Calculated properties

Calculations on a (211)-oriented surface of cubic SrTaO₃ with r2SCAN yield a γ_surf of 1.24 J m⁻².
Calculations on a (100)-oriented surface of InSn₂Te₂Br (P2₁/m, monoclinic) with r2SCAN+rVV10 yield a γ_surf of 0.24 J m⁻².
Calculations on a (101)-oriented surface of Cs₃W₂Si₂N₈ (Pmm2, orthorhombic) with r2SCAN yield a γ_surf of 1.05 J m⁻².
With r2SCAN, we obtain for a (100)-oriented surface of ScH₂I (P2₁/c, monoclinic) a γ_surf of 0.03 J m⁻².
Calculations on the (101) surface of Ni4IrB3 (I4/mcm) (no spin) with r2SCAN yield a γ_surf of 1.80 J m⁻².
With r2SCAN+D4, we obtain for a (001)-oriented surface of vulcanite copper monotelluride (Pmmn, orthorhombic) a γ_surf of 0.16 J m⁻².
Calculations on a (111)-oriented surface of ScGe₂VSe₆ (F222, orthorhombic) with r2SCAN+rVV10 yield a γ_surf of 0.34 J m⁻².
With r2SCAN, we obtain for a (100)-oriented surface of Mn₅GeSi₂ (Cmcm, orthorhombic) a γ_surf of 1.60 J m⁻².